- ZrBr2Cl2 (space group P2, No. 3), 2/2 SL: PBE+D3(BJ) ⟨dNN⟩ for Cl 2.418 Å, ⟨dNN⟩ for Br 2.564 Å